DFT results

According to SOGGA, tetragonal Ag4Si (I-42m) has a resistivity times mean free path, ρλ (along c) of 35.54 10⁻¹⁶ Ω m².

According to r2SCAN, Cu5Ge (R32) has a resistivity times mean free path, ρλ (along c) of 11.79 10⁻¹⁶ Ω m².